First-principles data

The (100) surface of RbK2PtO4 in I-4m2 (12.7 Å film) was studied in HSE06, where its average DOS within approximately ±0.2 eV of the Fermi level equals 0.570 states/eV per atom.
an AgAl3(0 1 0) slab in Pmmn (8.0 Å thick layer) was studied in v2-sregTM (remark: doubtful), where its average DOS within approximately ±0.2 eV of the Fermi level equals 0.340 states/eV per atom.
a Sr2MgAu(1 1 0) slab in P4/mmm (16.1 Å thick layer) was studied in r2SCAN+SOC, where its average DOS within approximately ±0.2 eV of the Fermi level equals 0.738 states/eV per atom.
MgAuZn2 in I-4m2 was studied in AM05, where its average DOS within approximately ±0.2 eV of the Fermi level equals 0.233 states/eV per atom and its average band velocity magnitude at EF equals 11.52 10⁵ m/s.
Ru2Co in P-6m2 was studied in r2SCAN, where its average DOS within approximately ±0.2 eV of the Fermi level equals 0.920 states/eV per atom, its DOS spin polarization near EF equals -12.01 % and its highest spin moment of any atom equals 1.735 Bohr magnetons.
a VWMoGe6(1 0 0) slab in Fmm2 (9.3 Å thick layer) was studied in r2SCAN, where its average DOS within approximately ±0.2 eV of the Fermi level equals 0.553 states/eV per atom, its DOS spin polarization near EF equals -2.50 % and its highest spin moment of any atom equals 2.306 Bohr magnetons.
Within BEEF-vdW, the (001) surface of Hf2CuSi4 in Cmcm (5.5 Å film) (remark: doubtful) is found to have an average DOS within approximately ±0.2 eV of the Fermi level of 0.584 states/eV per atom.
a SrLaCo(0 0 1) slab in Cmcm (7.9 Å thick layer) was studied in PBEsol, where its average DOS within approximately ±0.2 eV of the Fermi level equals 1.159 states/eV per atom.